We ran LDA on the (100) surface of CaZnGa3 [I4mm] (8.3 Å film) (remark: doubtful: it includes the strain energy of another functional's geometry) and found that its surface energy is 1.1 J/m2.